Within DFT (PBEsol), Nb3Co (space group Pm-3n, #223) is found to have an electron-phonon resistivity at 300 K of 37.0 μΩ·cm.